Computed values

At the optB88-vdW level, In4P3Cl3 [P-1] shows a minimum optical phonon frequency ω_min at the Γ point (imaginary modes negative) of 26.08 1/cm.